Q: What does DFT-HSE06 give for TiSn₂SiO₆ in R3m?
A: The total magnetic moment per atom is 0.00 μ_B/atom.

Q: What does DFT-HSE06 give for cesium lead cadmium oxide (Cs₈Pb₇CdO₁₂) in R3?
A: The total magnetic moment per atom is 0.00 μ_B/atom.

Q: What does DFT-r2SCAN give for MoCoB in Pnma?
A: The total magnetic moment per atom is 0.00 μ_B/atom.

Q: What does DFT-HSE06 give for GeSiB₃₁As₃₁ in R3m?
A: The total magnetic moment per atom is 0.00 μ_B/atom.

Q: What does DFT-r2SCAN give for Sr₃CaB₈O₁₆ in P1̄?
A: The total magnetic moment per atom is 0.00 μ_B/atom.

Task: estimate the DFT-r2SCAN result for MgPo2 in Pnnm.
Answer: total magnetic moment per atom 0.00 μ_B/atom

Task: estimate the HSEsol result for CdAlSiAs₃ in Cc.
Answer: total magnetic moment per atom 0.00 μ_B/atom

Q: What does DFT-HSE06 give for tungsten oxide (WO₃) in P6₃cm?
A: The total magnetic moment per atom is 0.00 μ_B/atom.

Task: estimate the DFT-r2SCAN result for magnesium hafnium sulfide (MgHfS₃) in R3̄.
Answer: total magnetic moment per atom 0.00 μ_B/atom

Task: estimate the r2SCAN+D4 result for zirconium aluminum carbide (Zr₂Al₄C₅) in R3̄m.
Answer: total magnetic moment per atom 0.00 μ_B/atom

Task: estimate the r2SCAN+rVV10 result for beta-InSe in P63/mmc.
Answer: total magnetic moment per atom 0.00 μ_B/atom

Task: estimate the r2SCAN+rVV10 result for half-Heusler LiInSi.
Answer: total magnetic moment per atom 0.00 μ_B/atom

Q: What does DFT-HSE06 give for AlTi2AsO8 in I-42d?
A: The total magnetic moment per atom is 0.00 μ_B/atom.

Task: estimate the r2SCAN+U+rVV10 result for yttrium copper oxide (YCuO₃) in Pnma.
Answer: total magnetic moment per atom 0.00 μ_B/atom

Task: estimate the DFT-r2SCAN result for Al₃Ti₄Ta₂NbO₂₀ in Cm.
Answer: total magnetic moment per atom 0.00 μ_B/atom

Q: What does DFT-r2SCAN give for intermetallic AgIn₅ in P4/mmm?
A: The total magnetic moment per atom is 0.00 μ_B/atom.

Task: estimate the DFT-r2SCAN result for sodium barium gallium selenide (NaBa₂GaSe₄) in Pnma.
Answer: total magnetic moment per atom 0.00 μ_B/atom

Q: What does DFT-r2SCAN give for CaGe₂O₅ in Pbam?
A: The total magnetic moment per atom is 0.00 μ_B/atom.

Q: What does DFT-r2SCAN give for KBiTi2O6 in Amm2?
A: The total magnetic moment per atom is 0.00 μ_B/atom.

Q: What does vdW-DF-cx give for platinum sulfide (PtS₂) in P3̄m1?
A: The total magnetic moment per atom is 0.00 μ_B/atom.

Task: estimate the HSE06+D3 result for Sc2SeS2 in R-3m.
Answer: total magnetic moment per atom 0.00 μ_B/atom

Task: estimate the PBE0 result for BaSr₇Ga₄Nb₄O₂₄ in P3m1.
Answer: total magnetic moment per atom 0.00 μ_B/atom

Q: What does DFT-r2SCAN give for Ga₂GeO₅ in Imm2?
A: The total magnetic moment per atom is 0.00 μ_B/atom.

Task: estimate the DFT-r2SCAN result for intermetallic YAl₂ in P6/mmm.
Answer: total magnetic moment per atom 0.00 μ_B/atom

Q: What does DFT-r2SCAN give for RhSbO₄ in I4₁md?
A: The total magnetic moment per atom is 0.00 μ_B/atom.

Task: estimate the r2SCAN+U result for platinum vanadium oxide (Pt₂VO₆) in C2/m (remark: the magnetic order is undecided).
Answer: total magnetic moment per atom 0.02 μ_B/atom

Q: What does optB86b-vdW give for GeP₂ in P3̄m1?
A: The total magnetic moment per atom is 0.00 μ_B/atom.

Task: estimate the vdW-DF3-opt2 result for Pt₄TeSe₄ in P3̄m1.
Answer: total magnetic moment per atom 0.00 μ_B/atom

Q: What does DFT-PBEsol give for Be₆Si₅O₁₂ in I4̄3m?
A: The total magnetic moment per atom is 0.00 μ_B/atom.

Task: estimate the r2SCAN+U result for Cu11V6O26 in P-1.
Answer: total magnetic moment per atom 0.00 μ_B/atom

Q: What does r2SCAN+rVV10 give for Cs2TlAs3P4 in Cmc21?
A: The total magnetic moment per atom is 0.00 μ_B/atom.

Q: What does DFT-r2SCAN give for Ba₄YBi₂TaO₁₂ in R3?
A: The total magnetic moment per atom is 0.00 μ_B/atom.